First-principles data

Task: estimate the DD-r²SCANH result for a neutral interstitial Cu atom (Cu_i) in Rb2CdCl2Br2 (I4/mmm) (simulation box of 35 atoms) (remark: doubtful).
Answer: net spin magnetization integrated over the cell 1 μB

Task: estimate the rMS-RPBEl result for Fe substituting for Mg in geikielite (MgTiO3) (R-3) (1 in 8).
Answer: net spin magnetization integrated over the cell 4 μB and highest spin magnetic moment among all atomic sites 3.601 μB